First-principles data

[DFT-PBEsol] Ta3RhPt2 (space group No. 123): resistivity ρ at 300 K = 16 μΩ cm
[hybrid DFT (HSE06)] Ta2CrIr (space group No. 123), -3.6% biaxial (001) strain at constant perpendicular cell length (remark: without LO-TO splitting): highest-frequency Γ mode without LO–TO splitting = 321 cm-1
[DFT (r2SCAN)] Rh2Co3Ni (space group C2/m), +1% uniaxial strain along [001]: lowest zone-center optical phonon frequency (negative if imaginary) = 117.6 cm-1
[PET-OMat-S (machine-learned potential)] TiAuCl6 (space group No. 2) (remark: doubtful: it includes the strain energy of another functional's geometry): E_f = -1.2 eV atom⁻¹
[PBEsol+U] Mg3ZnS3Te (space group No. 160) (remark: doubtful): hole effective mass (harmonic mean over directions) = 0.508 m_e
[HLE17] LaSn3P4 (space group No. 221): calculated energy gap = 0.0 eV
[DFT-PBEsol] AgCuCdSiSe4 (space group No. 82), uniaxial strain ε = +1.2% along [110]: energy relative to the unstrained structure = 0.608 meV per atom, axial stress under uniaxial loading (tensile positive) = 0.696 GPa
[GAM] Mo2SnPbO8 (space group P21): cell volume per atom = 18 Å³ per atom
[PET-MAD-S 1.6 (machine-learned potential)] KCaP (space group P4/nmm): cell volume per atom = 31 Å³ per atom
[DFT-PBEsol] AgCd2InS4 (space group No. 121), at p = 6 GPa (remark: without LO-TO splitting): highest-frequency Γ mode without LO–TO splitting = 343 cm-1
[DFT (r2SCAN)] NaBaCaAgBr6 (space group R3): CBM effective mass = 0.40 m_e
[rSCAN] ScInAl2N4 (space group No. 115), under biaxial strain of -2.4% in the (100) plane: energy relative to the unstrained structure = 16.27 meV per atom, average in-plane stress (σ_xx + σ_yy)/2 (tensile > 0) = -8.553 GPa
[MACE-MPA-0 (machine-learned potential)] SrAg2SiSSe3 (space group P1): modulus of rigidity (Hill average) = 13.61 GPa, Hill-averaged Young's modulus = 36.30 GPa, isotropic Poisson ratio (VRH) = 0.334, longitudinal wave speed c_L in a polycrystal = 3.272 km s⁻¹, transverse elastic wave velocity in the polycrystal = 1.633 km s⁻¹, Debye characteristic temperature from elastic data = 188.0 K
[SCAN+rVV10] Ta3TiSi8 (space group C222): cell volume per atom = 14 Å³ per atom
[DFT-PBEsol] TaVPd2 (space group No. 99) (remark: without LO-TO splitting): highest-frequency Γ mode without LO–TO splitting = 257 cm-1
[DFT-PBEsol] Cd6SeS3Te2 (space group C2), +3.6% shear strain between [100] and [010]: lowest zone-center optical phonon frequency (negative if imaginary) = 35.56 cm-1
[hybrid DFT (HSE06)] Y2S2Se (space group No. 71), lattice parameters set to Sc2S2Se values: calculated energy gap = 1.9 eV
[PET-OMAD-S (machine-learned potential)] LiYTe2 (space group No. 166): cell volume per atom = 28 Å³ per atom
[SevenNet-0 (machine-learned potential)] SrCaPt2Ga (space group No. 44), under biaxial strain of -0.5% in the (010) plane: cell volume per atom = 23 Å³ per atom
[DFT-PBEsol] LaAuS3 (space group No. 11) (remark: doubtful): static dielectric constant = 14
[HISS+SOC] HgGa2PbBr4 (space group No. 12): calculated lowest direct band-gap energy E_dir = 2.762 eV
[r²SCAN+SOC] WMoIrCo (space group Pmmm): cell volume per atom = 14 Å³ per atom
[DFT (r2SCAN)] ZnCdCu4O6 (space group No. 25): Debye characteristic temperature from elastic data = 355.6 K
[r²SCANh] HgSe (space group No. 62), under biaxial strain of -1.5% in the (100) plane: calculated lowest direct band-gap energy E_dir = 0.844 eV [experiment: unstrained HgSe (F-43m): band gap = 0.0 eV (zero-gap material)]